Calculated properties

SrNb6O16 [Amm2]
functional: r2SCAN
electron density of states mass: 1.1 m_e
effective density of conduction states at 300 K: 2.9e+19 per cm³
distance to the next conduction band: 0.12 eV
hole mass: 2.9 m_e
hole density of states mass: 4.8 m_e
effective density of valence states at 300 K: 2.7e+20 per cm³

Na2LiVF6 [P21/c]
functional: r2SCAN+U
electron density of states mass: 23 m_e
effective density of conduction states at 300 K: 2.8e+21 per cm³
distance to the next conduction band of its spin: 0.00 eV
distance to the conduction bottom of the other spin: 1.24 eV
hole mass: 27 m_e
hole density of states mass: 15 m_e

RbSeF6 [R-3m]
functional: r2SCAN
electron density of states mass: 4.4 m_e
effective density of conduction states at 300 K: 2.3e+20 per cm³
distance to the next conduction band of its spin: 0.07 eV
hole mass: 36 m_e
hole density of states mass: 17 m_e
effective density of valence states at 300 K: 1.7e+21 per cm³

MgWO3(TeO3) [R3]
functional: r2SCAN+rVV10
electron density of states mass: 0.91 m_e
effective density of conduction states at 300 K: 2.2e+19 per cm³
distance to the next conduction band: 0.58 eV
hole mass: 3.6 m_e
hole density of states mass: 10 m_e
effective density of valence states at 300 K: 8.1e+20 per cm³

RaSeF6 [R-3m]
functional: r2SCAN
electron density of states mass: 5.6 m_e
effective density of conduction states at 300 K: 3.3e+20 per cm³
distance to the next conduction band: 0.04 eV
hole mass: 2.8 m_e
hole density of states mass: 7.3 m_e
effective density of valence states at 300 K: 5e+20 per cm³

CaMnAl4SiO3(PO4)3(OH)5 [C2/m]
functional: r2SCAN+U
electron density of states mass: 0.80 m_e
effective density of conduction states at 300 K: 1.8e+19 per cm³
distance to the next conduction band of its spin: 0.04 eV
hole density of states mass: 17 m_e
effective density of valence states at 300 K: 1.7e+21 per cm³
distance to the next valence band of its spin: 0.61 eV

NdP3O9 [C2221]
functional: r2SCAN
electron density of states mass: 0.58 m_e
effective density of conduction states at 300 K: 1.1e+19 per cm³
distance to the next conduction band: 0.36 eV
hole mass: 3.5 m_e
hole density of states mass: 8.6 m_e
effective density of valence states at 300 K: 6.3e+20 per cm³

CuZnP2O7 [C2]
functional: r2SCAN
electron density of states mass: 9.7 m_e
effective density of conduction states at 300 K: 7.5e+20 per cm³
distance to the next conduction band of its spin: 3.35 eV
hole mass: 9.9 m_e
hole density of states mass: 12 m_e
effective density of valence states at 300 K: 1e+21 per cm³